First-principles data

r2SCAN meta-GGA run on α-Al₂O₃, substitutional La on the Al site paired with substitutional C on the Al site, defect charge 0, C1 point symmetry finished: average C–O bond length over 2 bonds to the defect C = 1.337 Å, total spin magnetic moment = 1 Bohr magnetons
HSE06 at r2SCAN's lattice run on HfO2 (space group Pca21), C on O's site, charge +3, at a 4-fold site of O, C1 symmetry finished: average C–O bond length over 2 bonds to the defect C = 1.386 Å